- Mo<sub>3</sub>Ni<sub>2</sub>O<sub>8</sub> in P6<sub>3</sub>mc, indium substitutional on nickel (6-fold site), 1/4 substitution: DFT-PBEsol net spin moment of the cell 5 μB, largest spin moment on one atom 1.450 μB
- AsIn<sub>4</sub>P<sub>2</sub>Sb in Pmm2, germanium substitutional on phosphorus (site 3 of 3), 1/8 substitution: DFT (r2SCAN) (remark: doubtful) net spin moment of the cell 0.490 μB, largest spin moment on one atom 0.090 μB